Na5HCl4 (R-3m) by PET-OMat-S+D3(BJ) (machine-learned potential) => atomic volume 20.3 Å³/atom
GaIn4B3Sb8 (P3m1, #156) by LDA => atomic volume 26.5 Å³/atom
HgZn4S2Te3 (R3m) by r²SCAN+rVV10 => atomic volume 25.7 Å³/atom
IrTi2Ge2 (P4/mnc, #128) by r2SCAN => atomic volume 15.3 Å³/atom
IrB2 (iridium diboride) (Pmmn, #59) by r2SCAN => atomic volume 9.6 Å³/atom
Al5Ni2Co2Rh (P4/mmm, #123) by PBEsol => atomic volume 11.8 Å³/atom
Ag3Pt2 (I4/mmm, #139) by r2SCAN => atomic volume 16.3 Å³/atom
MgZnHfO4 (Cm) by PBEsol => atomic volume 12.9 Å³/atom
Cd2SnGeP3As (P1) by PET-OMat-S+D3(BJ) (machine-learned potential) => atomic volume 24.4 Å³/atom
Sr5N2S2 (C2/m, #12) by PBEsol => atomic volume 24.5 Å³/atom
Co12WTa2 (I4/m, #87) by PET-OMat-S (machine-learned potential) => atomic volume 11.8 Å³/atom
Mn2SrSi2 (Fmmm, #69) by SevenNet-l3i5 (machine-learned potential) => atomic volume 17.8 Å³/atom